Computed values

We ran HSE on Pb2STe (Fddd) (I-4m2 order) and found that its configurational energy (I41/amd ordering taken as zero) is 0.000 meV per atom.